Simulation summary

- monoclinic SnCSi₂O₈ (C2, monoclinic): PBE (remark: doubtful) harmonic average of the effective mass of holes over crystal directions 3.590 m₀
- orthorhombic W₃MoSe₈ (Pmm2, orthorhombic), uniaxial [100] strain of +1.6%, laterally clamped: GFN1-xTB (tight binding) harmonic average of the effective mass of holes over crystal directions 0.728 m₀, E_strain 2.433 meV per atom, uniaxial normal stress (compression negative) 2.514 GPa
- monoclinic Y₆TaNbO₁₄ (C2/m, monoclinic), biaxial ε∥ = -1.5%, (010) plane: r2SCAN harmonic average of the effective mass of holes over crystal directions 1.815 m₀
- Y3NbO7 (Cmmm), at 20 GPa: GLLB-SC harmonic average of the effective mass of holes over crystal directions 1.786 m₀